Computed values

## lithium carbonate [Cm, no. 8]
r²SCAN results
total magnetic moment per atom: 0.00 μ_B/atom

## TlI$_{7}$ [Pba2, no. 32]
r²SCAN+rVV10 results
total magnetic moment per atom: 0.00 μ_B/atom

## sodium orthosilicate [P$\bar{1}$, no. 2]
r²SCAN results
total magnetic moment per atom: 0.00 μ_B/atom

## BaPtGe$_{3}$ [I4mm, no. 107]
r²SCAN results
total magnetic moment per atom: 0.00 μ_B/atom

## Li$_{2}$YScO$_{4}$ [P2/c, no. 13]
GGA-PBEsol results
total magnetic moment per atom: 0.00 μ_B/atom

## B2CN2 [P3m1]
r²SCAN+rVV10 results
total magnetic moment per atom: 0.00 μ_B/atom

## rubidium oxide [P2$_{1}$/c, no. 14]
r²SCAN results
total magnetic moment per atom: 0.00 μ_B/atom

## CsBaPS$_{4}$ [P2$_{1}$/m, no. 11]
GGA-PBE results
total magnetic moment per atom: 0.00 μ_B/atom

## Na$_{7}$NbSiS$_{8}$ [P$\bar{4}$, no. 81]
r²SCAN results
total magnetic moment per atom: 0.00 μ_B/atom

## Sr$_{3}$Fe$_{2}$O$_{5}$I$_{2}$ [I4/mmm, no. 139]
r²SCAN results
total magnetic moment per atom: 0.00 μ_B/atom

## EuCo$_{2}$Al$_{9}$ [P6/mmm, no. 191]
r²SCAN results
total magnetic moment per atom: 0.58 μ_B/atom

## Sr3Au2Zn2As4 [P-3m1]
r²SCAN results
total magnetic moment per atom: 0.00 μ_B/atom